Simulation summary

low-cristobalite SiO2(101) (single-silanol coverage: 4.9 nm⁻²), band of the O-H stretch of weakly hydrogen-bonded OH bonded to Si (the higher in wavenumber of 2 such; one mode per cell) at the reacting site before the step O-HfI3* + H → O-HfI2* + HI (earlier: HfI4 binds at O-H and loses I as HI), 1.6 nm² surface cell
functional: rev-vdW-DF2
remark: not checked against measurements
integrated IR absorption intensity per cell, polarised along the surface normal: 130 km/mol